With r2SCAN+rVV10, at 300 K with vibrations, we obtain for cubic Th3SbAs3 (space group P213) a volume at 300 K with vibrations by r2SCAN of 26.43 Å³ per atom.
With r²SCAN, we obtain for tetragonal SrZn2MoN4 (space group P41212) a density of 5.54 g/cm³, an energy above competing phases of 30 meV/atom and a cohesive energy of 4.27 eV/atom.